Mn2FeAl [Fm-3m] by PBEsol (remark: not the ground state) -> mean density of states in a window of roughly ±0.4 eV centred on EF 1.124 states/eV per atom, spin polarization near the Fermi level 27.41 %, maximum local spin moment 2.446 μ_B
ScAl2 [Cmmm] by HSE06 -> mean density of states in a window of roughly ±0.4 eV centred on EF 0.314 states/eV per atom
Ru7Ge2Si5 [P4/mmm] by r²SCAN -> mean density of states in a window of roughly ±0.4 eV centred on EF 0.160 states/eV per atom
Hf4SnC2Bi [P-6m2] by HSE06 (remark: doubtful) -> mean density of states in a window of roughly ±0.4 eV centred on EF 0.320 states/eV per atom
D03 Fe3Ge, Ni on the Fe site (Ni_Fe) (next to 4 Fe and 4 Ge), on 1 of 24 sublattice sites by r²SCAN -> mean density of states in a window of roughly ±0.4 eV centred on EF 0.702 states/eV per atom, spin polarization near the Fermi level -46.25 %, total magnetization of the cell 56.26 μ_B, maximum local spin moment 2.765 μ_B
ScPtGa [Pnma], Ti on the Sc site (Ti_Sc), on 1 of 8 sublattice sites by PBEsol -> mean density of states in a window of roughly ±0.4 eV centred on EF 0.514 states/eV per atom
Ag2La4HgSn [Pmmm], Pb on the Sn site (Pb_Sn), on 1 of 4 sublattice sites by PBEsol -> mean density of states in a window of roughly ±0.4 eV centred on EF 0.964 states/eV per atom
Ca2Cu3ZnGe4 [P-4m2], neutral Cu vacancy (5-fold site), 30-atom cell by PBEsol -> mean density of states in a window of roughly ±0.4 eV centred on EF 0.344 states/eV per atom
SrPbAl2O6 [Fm-3m] by PBEsol -> mean density of states in a window of roughly ±0.4 eV centred on EF 0.611 states/eV per atom, Voigt–Reuss–Hill shear modulus 79.93 GPa, Young's modulus (Voigt–Reuss–Hill average) 205.3 GPa, max. Γ phonon freq. (computed cell) 737.8 cm^-1, Poisson's ratio from the Hill-averaged bulk and shear moduli 0.284, longitudinal sound velocity vl (polycrystalline) 6.210 km s⁻¹
Ta4WC2N3 [P3m1], neutral W vacancy (V_W), periodic cell with 40 atoms by r²SCAN -> mean density of states in a window of roughly ±0.4 eV centred on EF 0.372 states/eV per atom
Zr2Ta2WC5 [Cm], neutral Zr vacancy (V_Zr) (site 2 of 2), periodic cell with 30 atoms by optB88-vdW -> mean density of states in a window of roughly ±0.4 eV centred on EF 0.259 states/eV per atom
V2Se3 [P21/m], P on the Se site (P_Se) (3-fold site), on 1 of 18 sublattice sites by r²SCAN -> mean density of states in a window of roughly ±0.4 eV centred on EF 0.688 states/eV per atom